compound & symmetry & case & method & cell length a [Å] & b-axis length [Å] & lattice constant c [Å] & D$_{calc}$ [g cm⁻³] & mean distance to the closest neighbouring atom [Å] & minimum first-shell distance around As [Å] \\
\hline
ordered NbAs$_{0.5}$P$_{0.5}$ & Imm2, No. 44 & ε_[001] = -0.75%, uniaxial & PBEsol & 3.360 & 3.411 & 11.36 & 7.441 & 2.539 & 2.586 \\